| formula | symmetry | case | method | remark | average volume per atom [Å³ per atom] |
|---|---|---|---|---|---|
| AsP3 | R3m | -1.5% biaxial strain in the (0001) plane | rev-vdW-DF2 | doubtful: it relaxed to a cell whose proportions differ from the given one's by over 8% | 20.1 |